Computed values

Formula; Space group; System; Method; Remark; Result
hexagonal VSi₂ (vanadium disilicide); P6₂22, #180; (101̄0) facet, outer planes as cut: V/Si2/Si/V2 at depths of 0.0/0.6/1.3/2.0 Å; r2SCAN+rVV10//rev-vdW-DF2; not checked against measurements; surface energy σ (at mid-range chemical potentials) 2.9 J/m²
aqueous [Sc(C5H7O2)(H2O)5]²⁺; -; "capped trigonal prismatic, singlet, ligand bound by 2 carbonyl O; ligand, in any protonation state: acetylacetonate"; ωB97M-V/SMD//B3LYP-D4 with no outer waters; -; "intrinsic atomic orbital (IAO) charge of the Sc atom 1.45 e; intrinsic atomic orbital charge on the acetylacetonate ligand -0.37 e; IAO group charge averaged over the water ligands 0.18 e; intrinsic atomic orbital (IAO) charge of the most positive hydrogen 0.441 e"
Al(CH3CH(CH2)CH3)(N(CH3)2) adsorbed on Al-terminated Al3Ti(110); -; -; rev-vdW-DF2; this method missed its lab check; E_form using solid Al and CH₄, NH₃ and H₂ gases as references 2.28 eV
amorphous InGaZnO4 (cooled at 3 K/ps); -; "Ga atom (with a share of the trapped electrons; neighbours O at 1.84, 1.86 and 1.92 Å; nearest metal In at 2.63 Å; 1.71 Å from the defect) at an O vacancy holding one H (charge -1; as H on metal; the missing O was bonded to 2 In, 1 Ga and 1 Zn; nearest metals Zn at 1.7 Å, Ga at 1.7 Å, In at 2.0 Å, In at 2.3 Å and Zn at 3.2 Å)"; HSE06 ΔSCF on r2SCAN geometries; "not checked against measurements; a learned potential made the glass; it may ionize in a larger cell; metals trap two of the electrons, and in HSE06 such forms are almost never as stable as charge +1; without the cell's charged background, about 0.2 eV higher per unit of positive charge"; ΔE_B(Ga 2p) with respect to the pristine-film Ga average -0.51 eV
Si(NH₂)₃(NHBH₂) + H₃PO₄ reaction leading to BH₂(NH₂) + Si(NH₂)₃(OP(O)(OH)₂) in an aqueous medium; -; 1 M undissociated species in pure water, implicit solvent only; ωB97M-V/SMD//B3LYP-D4; checked against only a few measurements; "Δ_rG(25 °C) -92.0 kJ/mol; electronic energy change of the reaction -106.9 kJ/mol"
an NbOI2-type monolayer of NbOI2; -; at -4% biaxial strain, relaxed from a polar start; DFT-PBEsol; "not checked against measurements; it has no polar well"; "E_VBM − E_vac (top side) -4.895 eV; E_CBM w.r.t. the vacuum above the top surface -4.496 eV"
B-tantalum(V) oxide; C2/c, #15; point defect Cd_Ta; DD-RSH-CAM; -; "nearest-neighbour Cd–O distance, charge state +3 2.07 Å; displacement of Cd from the lattice site in charge state +3 0.19 Å; nearest-neighbour Cd–O distance, charge state +2 2.10 Å; displacement of Cd from the lattice site in charge state +2 0.36 Å; nearest-neighbour Cd–O distance, charge state +1 2.12 Å; displacement of Cd from the lattice site in charge state +1 0.19 Å"
a-Si:H supercell of composition H₁₂Si₁₀₈ (hydrogen atomic fraction 10%); -; reaction Si-H + H2O → Si-OH + H2 of one molecule with one Si-H bond, at one 1.5 Å bond picked for a low transition state, with the attacked Si bonded to H at 1.50, Si at 2.30, Si at 2.32 and Si at 2.32 Å, and the leaving H to 1 Si, in the product; r2SCAN+rVV10; a learned potential made the glass; Si–O_mol distance at the attacked Si 1.66 Å
clean Ru(0001) compared with amorphous Al₂O₃ with an OH density of 7.2 nm⁻²; -; "initial uptake of tricarbonyl(trimethylenemethane)ruthenium after the inhibitor (dimethylamino)trimethylsilane (100 Pa; a full layer wherever it stays), precursor pressure of 10 Pa"; transition-state theory on optB88-vdW//r2SCAN+rVV10 (no better than guessing on published processes); "r2SCAN+rVV10 missed its lab check on sticking probabilities; first steps on ideal surfaces, not a film's selectivity; one patch of a glass that a learned potential made; the limits are for a further step that takes 1 s or no time; the slab has a lower form; this approach missed its lab check on selectivity; uptake on Ru(0001) is rough"; "lower bound on the uptake rate on Ru(0001) relative to that on Al₂O₃ at 150 °C, as log10 14.4; upper bound for the uptake rate on Ru(0001) relative to that on Al₂O₃, as log10, at 150 °C 18.2"
NH₃ on Cp-precovered Rh(111) (1.3 Cp/nm²); -; supercell area of 1.57 nm²; rev-vdW-DF2; -; "sum of net atomic Bader charges over the adsorbate 0.16 e; adsorption-induced work function change -0.45 eV; largest harmonic frequency of the adsorbed species 3436 cm-1"
(111) face of bare copper; -; ordered monolayer of the amine C10H6F17N (R-NH2 → RNH2*, R = 1H,1H,2H,2H-perfluorodecyl), packing density 2.6 molecules/nm², 1 per supercell; rev-vdW-DF2; this kind of calculation missed its lab check; monolayer height, measured from the uncoated surface's highest atom to the molecules' highest atom with H omitted 11.6 Å
isolated Be⁰–Cr⁰ atom pair; -; vs. E_cm, classical scattering on the repulsive part of V(r), lowest state found; scalar-relativistic MP2; not checked against measurements; "diffusion cross section at 100 eV 1.69 Å²; diffusion cross section at 300 eV 0.892 Å²; diffusion cross section at 1000 eV 0.364 Å²; diffusion cross section at 3000 eV 0.141 Å²"
a-InGaZnO (In:Ga:Zn = 5:1:3); -; "O atom (bonded to 3 In and 1 Zn; 3.36 Å from the defect) at an O vacancy (charge 0; the missing O was bonded to 2 In, 1 Ga and 1 Zn; nearest metals In at 1.6 Å, In at 2.0 Å, Zn at 2.5 Å, Ga at 2.8 Å and Zn at 3.6 Å)"; HSE06 on r2SCAN geometries; "such values missed their lab check; a learned potential made the glass"; C_Q(¹⁷O) 1.45 MHz
4H-SiC; P63mc; interstitial Be, in the lowest form on its migration path; DFT-PBEsol; not checked against measurements; "relaxation volume in charge state +2 with the Fermi level at the valence band maximum 3.3 Å³; V_rel (q = +2, E_F = CBM) 3.7 Å³"
amorphous Ga₂O₃; -; O atom (bonded to 3 Ga at 1.81 to 1.89 Å), sample 1, generated by quenching, no defect introduced; r2SCAN with semicore states; "such values missed their lab check; a learned potential made the glass"; C_Q(¹⁷O) 4.89 MHz
NH₃ on CsCl-type RuSi(110) with mixed Ru/Si termination; -; supercell area of 0.97 nm²; rev-vdW-DF2; not checked against measurements; coverage-averaged adsorption energy at 8.2/nm², per adsorbate, negative when stable -0.44 eV
bare ruthenium(0001); -; "reaction Ru(EtCp)2 → C14H17Ru* + H* (by C-H scission; Ru(EtCp)2 = bis(ethylcyclopentadienyl)ruthenium) at a full inhibitor layer of ethanol (bound by EtOH → C2H5O* + ½ H2; 5.7 per nm²), less one molecule per cell,, surface cell area 1.57 nm²"; r2SCAN+rVV10; "not checked against measurements; an unconfirmed saddle; the inhibitors move aside, over an unknown barrier"; "transition-state energy relative to the separated reactants 0.15 eV; activation barrier from the adsorbed state 0.86 eV; increase in TS energy caused by the inhibitor, relative to the uninhibited surface, each at its best site 2.44 eV"
OH-terminated amorphous SiO₂ (4.1 OH nm⁻²); -; "reaction O-H* + HfCl4 → O-HfCl3* + HCl at a full inhibitor layer of butanoic acid (bound by nPrCOOH + OH* → C4H7O2* + H2O; 3.4 per nm²), cell footprint 1.45 nm², gas pressure set to 10 Pa"; transition-state theory on HSE06-D3(BJ)//r2SCAN+rVV10; "not checked against measurements; from a constrained structure, not a true saddle; one patch of a glass that a learned potential made; the slab has a lower form; with estimated vibrations"; "log10(net TOF / s⁻¹) at 150 °C, without competing reactions -12.2; log10(net TOF / s⁻¹) at 250 °C, without competing reactions -7.4; log10(net TOF / s⁻¹) at 350 °C, without competing reactions -4.7"
F⁻-induced Si–O bond scission in the SiO₂ model cluster Si(OH)₃-OSiH₃ in water; -; explicit solvation by 6 further H2O, 1 mol dm⁻³ etchant, by an associative mechanism; ωB97M-V/C-PCM//B3LYP-D4; this method missed its lab check; "Gibbs free energy of activation ΔG‡ at 25 °C for the greatest climb from the reactants or any previously reached minimum 58.2 kJ/mol; log10 of the Eyring rate constant per bond (s⁻¹) at 25 °C and 1 M etchant 2.6"
bare Si(100), with buckled dimers (p(2×2)); -; "surface Si atom (bonded to 3 Si, and to Hf of the adsorbate; 0.3 Å below the adsorbate-free surface's top heavy atom) beside the adsorbed product of the step HfCp(NMe2)3 → Hf(C5H5)(NMe2)2* + NMe2*, coverage 0.85 per nm²"; HSE06 ΔSCF on r2SCAN+rVV10 geometries; "its lab check passed, but had no case like this; the product may have lower forms"; "Si 2p3/2 core ionization energy (relative to the vacuum level of the surface with no adsorbate, calibrated using one experimental peak) 104.09 eV; Si 2p3/2 chemical shift referenced to the substrate's own Si 2p3/2 line -0.20 eV"
a shorted capacitor of tetragonal (P4mm) PbZr0.5Ti0.5O3 (001) between SrO-ended SrIrO3(001) electrodes; -; 17 cation planes thick, ending in (Zr,Ti)O2, ordered alloy, cubic perovskite SrIrO3 strained to fit the film, abrupt single-domain model, planes counted from the interface that the polarization points away from; r2SCAN+rVV10; not checked against measurements; "cation ⟨q_Bader⟩ in cation layer 1 2.46 e; cation ⟨q_Bader⟩ in cation layer 2 1.41 e; cation ⟨q_Bader⟩ in cation layer 3 2.47 e; cation ⟨q_Bader⟩ in cation layer 4 1.41 e; cation ⟨q_Bader⟩ in cation layer 5 2.47 e; cation ⟨q_Bader⟩ in cation layer 6 1.41 e"
Sc4BCl6; Pbam; r2SCAN structure, axes c < a < b; hybrid DFT (HSE06); -; ⟨v_F⟩ 3.02 ×10⁵ m/s
a-InGaZnO (In:Ga:Zn = 2:3:1); -; "In atom (neighbours O at 2.11, 2.14, 2.31, 2.41 and 2.57 Å; nearest metal Zn at 3.01 Å; 1.86 Å from the defect) with the most spin in its sphere at an O vacancy (charge +1; the missing O was bonded to 2 In, 1 Ga and 1 Zn; nearest metals In at 1.9 Å, Zn at 2.2 Å, In at 2.4 Å, Ga at 2.6 Å and Ga at 3.7 Å)"; DFT (r2SCAN); "a learned potential made the glass; it may ionize in a larger cell; this form is never the stable one in HSE06"; "s contribution to the local spin moment in the PAW sphere 0.185 electrons; spin-up minus spin-down p occupancy of the atom's PAW sphere 0.073 electrons; d-orbital spin population in the atom's PAW sphere 0.000 electrons"
a stack of α-In2Se3-type Ga2Se3 (fourfold side up), α-In2Se3-type Ga2Se3 (fourfold side down) and α-In2Se3-type Ga2Se3 (fourfold side up) (bottom to top) in AcBbA BcCaB CbAaC stacking; -; sites lettered from the bottom, anions in capitals; optB86b-vdW; not checked against measurements; "lattice const. (fixed to the 1L value) 3.800 Å; areal binding energy per interlayer interface 19.72 meV Å⁻²; ΔV (top vacuum − bottom vacuum) 1148.4 mV; out-of-plane polarization P_2D (positive upward) 10.168 pC/m"